First-principles data

FeTiTe (F-43m)
functional: r²SCAN
remark: without LO-TO splitting
ω_max(Γ): 268 cm⁻¹

GeS3SeZr (Cmc2_1, #36), calculated at 300 K
functional: r2SCAN+rVV10
median phonon group velocity (heat-carrying modes, κ_max direction): 2.2 km/s
median lifetime of phonons carrying heat along the best-conducting direction: 16 ps

In2MnS2Se2 (C2, #5)
functional: r2SCAN+rVV10 and PBEsol+U
remark: signs depend on the cell's orientation
piezoelectric constant e14: 0.05 C/m²
piezoelectric constant e16: -0.21 C/m²
piezoelectric constant e21: -0.32 C/m²
piezoelectric constant e22: -0.02 C/m²
piezoelectric constant e23: 0.23 C/m²
piezoelectric constant e25: 0.03 C/m²

F5GeSe2 (C2/m, #12)
functional: r2SCAN+rVV10
remark: has imaginary modes
frequency of the most unstable phonon mode: -102 cm⁻¹